DFT results

- InSbTe3 (space group R3m): r2SCAN+rVV10 wavenumber of the lowest optical phonon at the Γ point 10 1/cm, highest phonon frequency at Γ with the non-analytical term correction 205 1/cm
- CsBe4P3 (space group P4/mmm): perturbation theory (r2SCAN) optical dielectric constant (AMSET input) 7.4
- Y4PtZn (space group F-43m): DFT-r2SCAN magnetization M 0.00 μ_B/atom
- YMoN2 (space group Pnma): DFT-r2SCAN (remark: without scattering by electrons; metallic, and in good metals electrons carry most of the heat; the lattice part leaves out scattering by electrons, so may be too high) κ_ph,a (300 K, r2SCAN BTE) 21.21 W/(m·K), κ_ph(300 K) parallel to b from the Peierls–Boltzmann equation at the r²SCAN level 32.87 W/(m·K), phonon thermal conductivity along the c axis at 300 K from r2SCAN Boltzmann transport calculations 18.67 W/(m·K), average LTC at 300 K excluding isotope scattering, from r2SCAN Boltzmann transport calculations 25.67 W/(m·K), lattice contribution to the thermal conductivity at 300 K, maximized over direction (Boltzmann equation, r2SCAN functional) 32.87 W/(m·K)
- Hf5Sn3(0001) surface (space group P63/mcm): r2SCAN+rVV10 electron work function 3.48 eV
- Ti8In4BN3 (space group P-3m1): DFT-r2SCAN Λ_50 at 300 K (phonon BTE, r2SCAN) 26.9 nm, Γ_4ph/Γ_total of heat-carrying phonons at 300 K (r2SCAN, BTE) 6.2 %
- GdPt2Si2 (space group P4/nmm): Meep, on r2SCAN+rVV10 365 nm extinction ratio as a wire-grid polarizer 22.6 dB, wire-grid transmittance T at λ = 365 nm 66 %
- Ba8O7 (space group Fm-3m), (100) surface: r2SCAN+rVV10 surface energy 0.43 J m⁻²